First-principles data

[DFT-r2SCAN] monoclinic HfO₂ (space group P2₁/c), Inᵢ diffusion, path: the lowest for long-range travel within one plane, charge +1 (remark: a rival form or path lies close; not checked against measurements): pressure derivative of the migration barrier, dE_m/dP = 5.9 Å³, dE_m/dε for in-plane biaxial strain, (001) plane (ε > 0 in tension) = -139 meV/%, strain coefficient of the migration energy under uniaxial tension along [100] = -62 meV/%
[DFT-HSE06] diamond-cubic Ge (space group Fd-3m), Arᵢ diffusion, path: the lowest for long-range travel, charge 0 (remark: the same calculation in r2SCAN missed its lab check): pressure derivative of the migration barrier, dE_m/dP = 3.0 Å³, dE_m/dε for in-plane biaxial strain, (001) plane (ε > 0 in tension) = -17 meV/%, lower limit over orientations of the slope of hopping barrier versus tensile strain, uniaxial loading along [110] = -75 meV/%, maximum strain derivative of the migration barrier over orientations, uniaxial stress along [110] (tensile strain positive) = 58 meV/%